{"compound": "fluorinated m-HfO2(001) with 7.6 bridging F/nm²", "system": "surface Hf atom (bonded to 4 O and 2 F, and to O of the adsorbate; 1.0 Å below the adsorbate-free surface's top heavy atom; one of 2 alike) beside reacted Si(OEt)4 (split into C6H15O3Si (on Hf and O) and C2H5O (on Hf)), coverage 0.95 per nm²", "method": "r²SCAN ΔSCF on r²SCAN+rVV10 geometries", "remark": "its lab check passed, but had no case like this; one of several forms of this termination; the surface is metastable, as it has a lower form; other products may be lower; less sure for a transition metal in a compound", "core-level Hf 4f7/2 binding-energy shift (relative to the substrate's own line) [eV]": 0.21, "initial-state part of the Hf 4f7/2 shift (relative to the substrate's own line) [eV]": -0.02, "final-state (screening) part of the Hf 4f7/2 shift (relative to the substrate's own line) [eV]": 0.23}